First-principles data

Task: estimate the PET-OMat-S (machine-learned potential) result for AgInSeTe (R-3m, No. 166).
Answer: volume 28 Å3/atom

Task: estimate the LDA result for ZrRb$_{2}$ClI$_{5}$ (I4mm, No. 107).
Answer: volume 37 Å3/atom

Q: What does HSE06 give for AlZnSiN$_{3}$ (P2$_{1}$, No. 4)?
A: The volume is 10 Å3/atom.

Task: estimate the PET-OMat-S (machine-learned potential) result for Ni$_{4}$PdPt (F-43m, No. 216).
Answer: volume 12 Å3/atom